First-principles data

Task: estimate the r2SCAN result for Ba5B4TeO14 [P4/mnc].
Answer: V/N 14.3 Å³/atom

Task: estimate the r2SCAN result for GaRh3O6 [P2/m].
Answer: V/N 10.8 Å³/atom